Compound, Symmetry, System, Method, Remark, ⁶⁹Ga nuclear quadrupole coupling eQV_zz/h [MHz], Integrated spin magnetization in the atom's Voronoi volume [electrons]
wurtzite GaN, P63mc, "Li on Ga's site next to P on N's site, charge +1, spin 1/2, about C1 symmetry, nucleus: Ga with 3 N at 1.88 to 1.90 Å, 2.94 Å from the atom with the most spin", PBEsol on HSE06 geometries, this charge is never the stable one, 87.2, 0.036